Calculated properties

r2SCAN meta-GGA run on Fe GB diffusion in fcc Al (along the Σ7 (321)[-111] symmetric tilt GB) (remark: this method missed its lab check) finished: energy of Fe in the substitutional position above its ground-state configuration there = 0.32 eV, Fe interstitial(cy) energy relative to the Fe ground-state configuration there = 0.00 eV